First-principles data

We ran hybrid DFT (HSE06) on Cs2PdCl4 (P4/mmm) and found that its calculated smallest valence-to-conduction band separation at the same k-point is 3.36 eV.
When half-Heusler TiPtGe (F-43m) is calculated with hybrid DFT (HSE06), the calculated smallest valence-to-conduction band separation at the same k-point is 2.55 eV.